Calculated properties

r²SCAN+rVV10 predicts that orthorhombic Cs2WO4 (Cmcm) has a magnetic moment of 0.00 μB/atom. r²SCAN+rVV10 gives orthorhombic Nb3Se8Br4 (Ccce) a mass density of 5.10 g cm⁻³, an E_compound − E_competing phases of 51 meV/atom and an E_coh per atom of 3.96 eV atom⁻¹. r2SCAN gives orthorhombic HfCoH2 (Pnma) a formation enthalpy of -0.37 eV atom⁻¹. r2SCAN gives monoclinic HgRh2S4 (P2/m) a modulus of rigidity (G) of 18 GPa and a Young's modulus of 48 GPa. r2SCAN gives monoclinic Li2SnO3 a V/N of 9.9 Å3/atom. r2SCAN predicts that trigonal YAgF4 (P3) has a formation enthalpy of -3.39 eV atom⁻¹. r2SCAN gives a cubic ZrNbC2(100) slab (Fd-3m) a γ_surf of 1.61 J/m². r2SCAN gives a chalcopyrite CdSiAs2(102) slab a γ_surf of 0.65 J/m². r2SCAN gives orthorhombic Zr5In7Ga5Sn3 (Cccm) a V/N of 20.6 Å3/atom. r2SCAN predicts that the (0001) face of lithium niobite (LiNbO2) (remark: may be polar) has a γ_surf of 2.28 J/m². r2SCAN gives Hf9N10 (C2/m) a magnetic moment of 0.00 μB/atom. HSE06 gives monoclinic Sr3PtHf2O9 (P21/c) a calculated bandgap of 4.27 eV. HSE06+D3 gives orthorhombic Cs4Mg3As2S2 (Cccm) a calculated bandgap of 2.70 eV. r²SCAN+rVV10 gives orthorhombic ThCu2As2 (Pnma) a calculated bandgap of 0.00 eV. r2SCAN predicts that cubic Er4BiSb3 (Pm-3m) (remark: 4f levels left out) has a calculated bandgap of 0.00 eV. r²SCAN+rVV10 predicts that Be3Hg2Si5As10 (I-4) has a mass density of 5.29 g cm⁻³, an E_compound − E_competing phases of 49 meV/atom and an E_coh per atom of 3.55 eV atom⁻¹. r²SCAN+rVV10 predicts that the (110) surface of GeSi3C4 (I-42m) has a γ_surf of 3.32 J/m². r²SCAN+rVV10 gives tetragonal Cd3ZnBe2S6 (I-42d) a bulk modulus B of 76 GPa. r²SCAN+rVV10 predicts that a tetragonal SeO2(100) slab (P42/mbc) has a γ_surf of 0.45 J/m². r2SCAN gives rhombohedral VPt2N (R3m) (remark: the magnetic order is undecided) a maximum on-site magnetic moment of 0.32 Bohr magnetons, a net magnetization of 0.04 T and a spin polarization ratio at the Fermi energy (absolute value) of 9 %. r2SCAN predicts that an orthorhombic ZrSi(001) slab (Pnma) has a γ_surf of 1.94 J/m². r2SCAN gives the (110) surface of Ti3O (Cmmm) a γ_surf of 2.57 J/m². r²SCAN+rVV10 gives monoclinic RbGa3Te4 (Cm) a mass density of 4.89 g cm⁻³, an E_compound − E_competing phases of 42 meV/atom and an E_coh per atom of 3.08 eV atom⁻¹. r2SCAN predicts that rhombohedral Zr26Pd21Cu5Sn26 (R3) has a bulk modulus B of 126 GPa. r²SCAN+rVV10 gives a tetragonal RbMgBi(001) slab (P4/nmm) an IP of 2.03 eV. the study of adsorption in HSE06+D4 (starting from r²SCAN's structures) gives a cubic Cu3AuH(111) slab (Pm-3m) an OH adsorption energy (HSE06+D4) of 0.00 eV. r2SCAN gives rhombohedral RhZr2N2Se2 (R-3m) a magnetic moment of 0.14 μB/atom. r²SCAN+rVV10 predicts that cubic Sc32RuBi15Sb16 (Pm-3m) has a magnetic moment of 0.00 μB/atom. r²SCAN+rVV10 gives CsBeSi3P5 (C2/c) a mean surface energy of the equilibrium morphology of 0.64 J/m², a percentage area of the main crystallographic form in the equilibrium habit of 57 %, a Wulff shape flatness of 2.56, a particle elongation (Gibbs–Wulff construction) of 1.03, a particle sphericity from the Wulff construction of 0.77 and an energy of formation of a 5 nm nanocrystal of -0.322 eV atom⁻¹. PBEsol predicts that SnB3O6 (Pa-3) has a modulus of rigidity (G) of 7 GPa and a Young's modulus of 14 GPa. r2SCAN predicts that monoclinic Tl2NbV5O16 (P21/m) has a formation enthalpy of -2.38 eV atom⁻¹. r²SCAN+rVV10 predicts that NaBa2LaPt2Zn2C12 (P-3m1) has a bulk modulus B of 113 GPa.